Cs2MgCl4 (space group I4/mmm), (001) surface, 8.4 Å film
functional: HSE06
surface energy: 0.07 J/m²

SnSi3C2Ge2 (space group Pm), neutral Sn-on-Si antisite (site 5 of 6), 32-atom cell, from the pure elements
functional: LDA
remark: doubtful: it includes the strain energy of another functional's geometry
defect formation energy: 0.77 eV

Ga8PAs7 (space group Cmm2), neutral arsenic on the gallium site (As(Ga)) (site 4 of 4), supercell size: 32 atoms
functional: r²SCAN
mean outward shift of the defect site's first shell of neighbours: 0.143 Å
largest shift of a host atom: 0.171 Å

Ti2W2Co2NiPt (space group Cmmm)
functional: MACE-MPA-0 (machine-learned potential)
volume: 13.8 Å³ per atom

HfPtSe2Te2 (space group P-3m1)
functional: r²SCAN+rVV10+SOC
density of states within about 0.4 eV of the Fermi level: 0.184 states/eV per atom

Cd2HgZn2S5 (space group Cm)
functional: HSE06
calculated band gap: 1.95 eV

Hf2O (space group Pnnm), (010) face, 8.5 Å thick
functional: WC
work function: 3.98 eV

Mg3Ir2Ag (space group P4/mmm), (110) face, 9.0 Å thick
functional: PET-OMat-S (machine-learned potential)
surface energy: 1.32 J/m²

Mo2CrIr5 (space group Amm2), neutral iridium vacancy (V(Ir)) (site 3 of 3), supercell size: 32 atoms
functional: r²SCAN
density of states within about 0.4 eV of the Fermi level: 0.724 states/eV per atom

Ta5NbCd4 (space group Cmmm)
functional: MS-PBEl
calculated band gap: 0.00 eV

CoIn6 (space group P4/mmm)
functional: BEEF-vdW
density of states within about 0.4 eV of the Fermi level: 0.617 states/eV per atom

Cd2ZnSe3, (110) slab, thickness ≈ 8 Å, indexed as {21-30} in the underlying hexagonal cell, S substituted for the outermost Se
functional: HSE06
calculated band gap: 2.73 eV

InGa2AlP2N2 (space group P2)
functional: r²SCAN
mean distance from P to its 4 nearest neighbours: 2.341 Å
mean distance from N to its 4 nearest neighbours: 2.081 Å

Ti6CO2 (space group Pnnm), neutral carbon interstitial (C(i)), 36-atom supercell, elemental reference states
functional: HSE06
remark: doubtful: it includes the strain energy of another functional's geometry
defect formation energy: -1.69 eV

Li2B2S5 (space group Cmcm), substitutional silicon on the boron site (Si(B)), on 1 of 8 sublattice sites
functional: HSE06
substitution energy: 0.57 eV

CuBiO3 (space group P21/c), (001) face, 4.2 Å thick
functional: HISS
calculated band gap: 2.58 eV

Zr2N2O (space group I4/mmm)
functional: PBEsol
shear modulus (Hill average): 38.62 GPa
Young's modulus (Hill average): 107.1 GPa
elastic constant C11: 188.9 GPa
elastic constant C12: 132.6 GPa
elastic constant C13: 127.7 GPa

Pt3B2 (space group R-3c), (10-10) face, 6.8 Å thick
functional: r²SCAN
work function: 5.31 eV

Fe2PtNi (space group I4/mmm), (100) surface, 7.3 Å film
functional: PBEsol
net moment: 1.68 μB per atom

RuNi4Al5 (space group P4/m), (110) face, 13.6 Å thick
functional: HSE06
work function: 3.99 eV

KNaMoO2F4 (space group P4/nmm), (100) face, 9.0 Å thick
functional: BLYP
remark: doubtful: it includes the strain energy of another functional's geometry
surface energy: 0.25 J/m²

Nb4Mn5Al (space group P4/mmm), (110) face, 6.4 Å thick
functional: MACE-MPA-0 (machine-learned potential)
surface energy: 1.92 J/m²

NiTl2PbO6 (space group C2), neutral thallium vacancy (V(Tl)), supercell size: 30 atoms
functional: r²SCAN+rVV10
density of states within about 0.4 eV of the Fermi level: 0.141 states/eV per atom
spin polarisation near the Fermi level: -39.20 %
net spin moment of the cell: 3.002 μB
largest spin moment on one atom: 0.820 μB

In3NP2 (space group Imm2), Se substituting for P, 1 in 10
functional: r²SCAN
substitution energy: -0.27 eV

M-YNbO4, substitutional bromine on the oxygen site (Br(O)) (4-fold site), on 1 of 16 sublattice sites
functional: PBEsol+DMFT
largest lasting moment of a d shell in the paramagnet: 0.826 μB
largest instantaneous moment of a d shell: 1.515 μB

TaNb2Mo5 (space group I4/mmm), (100) surface, 9.0 Å film
functional: rMS-RPBEl
density of states within about 0.2 eV of the Fermi level: 0.770 states/eV per atom

CuGa3As2Se2 (space group P-4m2), Bi substituting for As, 1 in 8
functional: AM05
remark: doubtful: it includes the strain energy of another functional's geometry
substitution energy: 1.26 eV

MgV2P2O10 (space group C2/m), substitutional aluminum on the vanadium site (Al(V)), on 1 of 6 sublattice sites
functional: HSEsol
remark: doubtful
calculated widest gap near the Fermi level: 2.231 eV

BaRh2Zn2 (space group I4/mmm), (100) face, 9.0 Å thick
functional: PET-OMat-S (machine-learned potential)
surface energy: 0.90 J/m²

InAlCl6, Se substituting for Cl in a sheet, 1 in 24
functional: r²SCAN
net spin moment of the cell: 1 μB
largest spin moment on one atom: 0.637 μB

W3Ag (space group Immm)
functional: EAM (force field)
remark: doubtful: it relaxed to a cell whose proportions differ from the given one's by over 8%; without LO-TO splitting
top optical phonon: 227 cm⁻¹

Rb2PdF2Cl2 (space group Cmmm), neutral chlorine interstitial (Cl(i)), 28-atom supercell, elemental reference states
functional: r²SCAN
defect formation energy: 0.38 eV